| crystal | symmetry | system | expt. | theory | result |
|---|---|---|---|---|---|
| cubic Mg2PtCu | No. 225 | - | - | EAM (force field) | G_VRH 20.82 GPa; Hill-averaged Young's modulus 58.66 GPa; Poisson's ratio νH in the Hill approximation 0.409 |
| cubic Nb6PdRh | No. 200 | - | - | r²SCAN | aggregate compressional wave velocity VP 5.841 km/s; speed of sound (shear waves, polycrystal) 2.997 km/s; θD from elastic constants 387.5 K |
| rhombohedral Sn4GeSeTe4 | No. 160 | - | - | HSE12 | average volume per atom 30.8 Å³/atom |
| hexagonal Sr2Al3Ge | No. 187 | - | - | GGA-PBEsol | bulk resistivity × MFP, c direction 95.23 10⁻¹⁶ Ω m² |
| BaCa3Pd | Pm-3m | - | - | GGA-PBEsol | directionally averaged resistivity–mean free path product 22.93 10⁻¹⁶ Ω m²; Poisson's ratio νH in the Hill approximation 0.292; aggregate compressional wave velocity VP 3.554 km/s; speed of sound (shear waves, polycrystal) 1.925 km/s; θD from elastic constants 191.5 K |
| InN | - | - | band gap = 0.7 eV (wurtzite, 298 K, approximate) | HSE | calculated bandgap energy 0.69 eV |
| orthorhombic TiIr | No. 51 | - | - | optB86b-vdW | density of states within about 0.2 eV of the Fermi energy 0.851 states/eV per atom; avg. Fermi velocity vF 4.117 10⁵ m/s |
| orthorhombic WRu2Ag | No. 63 | fixed WRu2Ir cell | - | r²SCAN | λ 0.590; mean free path le of conduction electrons at 300 K 2.671 nm |
| monoclinic HfNbTi2N2 | No. 6 | - | - | r²SCAN | formation energy from the elements -1.31 eV atom⁻¹ |
| tetragonal Cu3InSb2 | No. 139 | - | - | GGA-PBEsol | density of states within about 0.2 eV of the Fermi energy 0.384 states/eV per atom |
| trigonal NaGeSb | No. 156 | - | - | GGA-PBEsol | bulk modulus B 30 GPa |
| tetragonal Y2MoNbSi2 | No. 115 | - | - | HSE | net magnetization 0.24 μB per atom |